{"compound": "ordered Mg₀.₅Zn₀.₅S", "space_group": "No. 62", "system": "(010) surface plane, 3.7 Å thin film", "method": "HSE06 hybrid DFT", "remark": "doubtful: the cells may differ in a second way, such as a distortion that only some of them made, so their differences needn't come from the stated change", "slab thickness between the outermost nuclei [Å]": 4.087}
{"compound": "Ba₂PdPH", "space_group": "No. 11", "system": "(100) surface plane, 13.0 Å thin film", "method": "HSE06 hybrid DFT", "slab thickness between the outermost nuclei [Å]": 11.33, "minimum interatomic distance [Å]": 1.745}
{"compound": "YHOSe", "space_group": "No. 11", "system": "(100) surface plane, 20.6 Å thin film", "method": "HSE06 hybrid DFT", "slab thickness between the outermost nuclei [Å]": 19.16, "minimum interatomic distance [Å]": 0.968}
{"compound": "CsRbHCl", "space_group": "No. 160", "system": "(112̄0) surface plane, 9.1 Å thin film", "method": "HSE06 hybrid DFT", "slab thickness between the outermost nuclei [Å]": 7.223, "minimum interatomic distance [Å]": 2.831}